Li3As (space group Fm-3m)
functional: GGA-PBEsol
lattice thermal conductivity at 300 K, averaged over x, y and z: 2.990 W/mK
Tr(κL)/3 at 300 K with zero isotopic mass variance: 3.015 W/mK